First-principles data

PdCu₂ (I4/mmm) by the RPA on formation and cohesion (on PBEsol's orbitals) -> cohesive energy by the RPA 3.45 eV per atom, formation energy by the RPA -0.13 eV per atom
YRhB₄ (Pbam) by the RPA on formation and cohesion (on PBEsol's orbitals) -> cohesive energy by the RPA 5.90 eV per atom, formation energy by the RPA -0.66 eV per atom
Au2TiAl (Fm-3m) by the RPA on formation and cohesion (on PBEsol's orbitals) -> cohesive energy by the RPA 3.97 eV per atom
Zr4TcB2As (I4/mcm) by the RPA on formation and cohesion (on PBEsol's orbitals) -> cohesive energy by the RPA 6.46 eV per atom
CaZrGeO₅ (P1̄) by the RPA on formation and cohesion (on PBEsol's orbitals) -> cohesive energy by the RPA 5.84 eV per atom
ZrRh (Pnma) by the RPA on formation and cohesion (on PBEsol's orbitals) -> cohesive energy by the RPA 6.52 eV per atom
half-Heusler LiCdAs by the RPA on formation and cohesion (on PBEsol's orbitals) -> cohesive energy by the RPA 2.28 eV per atom
Li₂AgBi (F4̄3m) by the RPA on formation and cohesion (on PBEsol's orbitals) -> cohesive energy by the RPA 2.44 eV per atom, formation energy by the RPA -0.40 eV per atom
ZnAl2S4 (Fd-3m) by the RPA on formation and cohesion (on PBEsol's orbitals) -> cohesive energy by the RPA 3.86 eV per atom, formation energy by the RPA -1.26 eV per atom
cubic BAs (F-43m) by the RPA on formation and cohesion (on PBEsol's orbitals) -> cohesive energy by the RPA 4.32 eV per atom
half-Heusler YAuSn by the RPA on formation and cohesion (on PBEsol's orbitals) -> cohesive energy by the RPA 4.38 eV per atom
PdIn (P2₁3) by the RPA on formation and cohesion (on PBEsol's orbitals) -> cohesive energy by the RPA 3.55 eV per atom
Mn5Si3-type Zr₅Si₃ by the RPA on formation and cohesion (on PBEsol's orbitals) -> cohesive energy by the RPA 6.22 eV per atom
TiP₂ (Pnma) by the RPA on formation and cohesion (on PBEsol's orbitals) -> cohesive energy by the RPA 4.54 eV per atom
cubic SrZrO3 (Pm-3m) by the RPA on formation and cohesion (on PBEsol's orbitals) -> cohesive energy by the RPA 6.42 eV per atom
CoNiAs₂ (P3̄m1) by the RPA on formation and cohesion (on PBE's orbitals) -> cohesive energy by the RPA 3.71 eV per atom, formation energy by the RPA -0.27 eV per atom
AuCu3-type ScIn₃ by the RPA on formation and cohesion (on PBEsol's orbitals) -> cohesive energy by the RPA 3.02 eV per atom